Crystal	Functional	Remark	Energy of substitutional As relative to the lowest-energy As configuration there [eV]	Energy difference between the substitutional As–vacancy pair on Cu sites and the most stable state of As there [eV]	Energy difference between the As interstitial or interstitialcy and the most stable state of As there [eV]
grain boundary diffusion of As along the Σ5 (310)[001] symmetric tilt grain boundary in fcc Cu	r2SCAN	this method missed its lab check	0.00	0.49	0.35